monoclinic NaY(PO₄)F (C2/m, monoclinic), substitutional nitrogen impurity at the oxygen site, 8j, frac. coords. 0.19 0.32 0.65; r2SCAN with HSE06 band edges; free-to-bound emission linewidth at room temperature (electron capture in charge state 0): 0.84 eV
Sr2AlNbO6 (Fm-3m), Sr vacancy; r2SCAN with HSE06 band edges (remark: further charges may be stable); free-to-bound emission linewidth at room temperature (electron capture in charge state -1): 0.71 eV